Computed values

Si(100)-(2×1), with one OH and one H on each dimer, and every OH on the same side of the row, etch step (*Si)2(*SiH)Si(OH) + HCl(g) → (*Si)2(*SiH)SiCl + H2O(g) (HCl replacing OH), 1.18 nm² cell | r²SCAN+rVV10 | change in zero-point energy from the adsorbed state to the transition state 0.09 eV | zero-point vibrational energy correction to the TS energy, with separated reactants as the zero of energy 0.15 eV | zero-point correction to the adsorption energy before reaction 0.06 eV | ΔZPE of reaction (separated reactants → separated products) 0.06 eV
silanol-terminated SiO2(101) in the α-cristobalite structure, α_OH = 4.9 OH/nm² (single silanols only), reaction O-H* + SiCl4 → O-SiCl3* + HCl (first ligand exchange), in-plane supercell area 1.63 nm² | r²SCAN+rVV10 | ΔE_ZPE of the intrinsic activation barrier (adsorbed state → TS) -0.01 eV | ZPE correction to the apparent activation barrier, measured from the separated reactants 0.00 eV | zero-point energy correction to the adsorption energy before reaction 0.01 eV | ΔZPE of reaction (separated reactants → separated products) -0.11 eV